[r²SCAN] InGaZnO4 quenched into the amorphous state at 270 K ps⁻¹, 18 O atoms (those within 4 Å of the defect) at an O vacancy holding two H (charge 0; as two H on metals; the missing O was bonded to 2 Ga and 1 Zn; nearest metals Zn at 1.8 Å, Ga at 2.0 Å, Ga at 2.2 Å, In at 3.6 Å and Zn at 3.7 Å) (remark: not checked against measurements; a learned potential made the glass; includes a lasting rearrangement of the glass): mean initial-state O 1s binding-energy shift (relative to the same atoms without the defect) = -0.13 eV